We ran MACE-MPA-0 (machine-learned potential) on a (100)-oriented Hg5Mn2 surface (P4/mbm, #127) (14.6 Å thin film) and found that its surface energy is 0.20 J/m2.
We ran HSE on a (11-20)-oriented Zn4Pd2Pt3 surface (P-3m1, #164) (8.5 Å thin film) (remark: doubtful: it includes the strain energy of another functional's geometry) and found that its surface energy is 1.38 J/m2.
We ran GGA-PBEsol on a (100)-oriented CaBe2Ge2-type Co2ThP2 surface (6.0 Å thin film) and found that its surface energy is 1.80 J/m2.
We ran HSE on a (10-10)-oriented NiCoGe surface (P-62m, #189) (11.4 Å thin film) (remark: doubtful: it includes the strain energy of another functional's geometry) and found that its surface energy is -0.39 J/m2.
We ran r²SCAN+rVV10+SOC on a (010)-oriented AgW7 surface (Cmmm, #65) (6.6 Å thin film) (remark: doubtful: it includes the strain energy of another functional's geometry) and found that its surface energy is 3.50 J/m2.
We ran GGA-PBEsol on a (110)-oriented Co4WTi5 surface (P4/mmm, #123) (6.4 Å thin film) and found that its surface energy is 2.31 J/m2.
We ran MACE-MPA-0 (machine-learned potential) on a (10-10)-oriented Ag3Pd2Mg4 surface (P-3m1, #164) (15.6 Å thin film) and found that its surface energy is 1.05 J/m2.
When a (11-20)-oriented Sc5C surface (R-3m, #166) (8.1 Å thin film) is calculated with r²SCAN+D3(BJ) (remark: doubtful: it includes the strain energy of another functional's geometry), the surface energy is 1.74 J/m2.